DFT-HSE06 predicts that Mg on B's site next to N on B's site in h-BN (P63/mmc) (at the measured lattice, charge +2, spin 1/2, about C1 symmetry, nucleus: B with 3 N at 1.43 to 1.46 Å, 1.43 Å from the atom with the most spin) has a quadrupole coupling eQVzz/h of ¹¹B of 3.66 MHz, a field-gradient asymmetry η of 0.13, a net spin on the atom (in its Voronoi cell) of 0.007 electrons, a net s spin on the atom (in its PAW sphere) of -0.003 electrons and a net p spin on the atom (in its PAW sphere) of -0.001 electrons.